First-principles data

Formula	Symmetry	Functional	Colour CIELAB (L*)	Colour CIELAB (a*)	Colour CIELAB (b*)	Colour CIELAB (C*)
hexagonal Ga2 Ni3 Tm1	P6/mmm, hexagonal	r2SCAN	82	-1	14	14
tetragonal Al8 Cu4 Hf1	I4/mmm, tetragonal	r2SCAN	84	-1	3	3